First-principles data

With r2SCAN+rVV10, we obtain for the reaction O-InCl2* + H2O → O-InCl(OH)* + HCl (co-reactant's ligand exchange; following O-H* + InCl3 → O-InCl2* + HCl; the grafted In is bonded to one O and two OH of the surface) on hydroxylated β-Ga2O3(010), with 5.8 terminal OH and 5.8 bridging OH per nm² (1.37 nm² cell) a new In-O bond length in the product of 2.12 Å.
Calculations on the reaction O-H* + InMe3 → O-InMe2* + CH4 (first ligand exchange) on AlN(10-10) surface with every top-layer Al capped by one OH and every top-layer N capped by one H (0.93 nm² cell) with r2SCAN+rVV10 yield a new In-O bond length in the product of 2.32 Å.
Calculations on the reaction O-In(NMe2)2* + H2O → O-In(NMe2)(OH)* + HNMe2 (co-reactant's ligand exchange; following O-H* + In(NMe2)3 → O-In(NMe2)2* + HNMe2; the grafted In is bonded to one O and one OH of the surface) on wurtzite-phase ZnO(0001) ALD starting surface with 5.6 bridging hydroxyls (OH) per nm² (1.08 nm² cell) with r2SCAN+rVV10 (remark: the polar slab has an unscreened field; the reference surface relaxed to a lower form) yield a new In-O bond length in the product of 2.22 Å.